First-principles data

formula & symmetry & system & method & remark & shortest Na–O bond length, q = 0 [angstrom] & off-centre displacement of the Na atom at charge 0 [angstrom] \\
\hline
rutile SnO2 & P42/mnm & Na on Sn's site & DD-RSH-CAM & this charge state isn't settled & 2.10 & 0.12 \\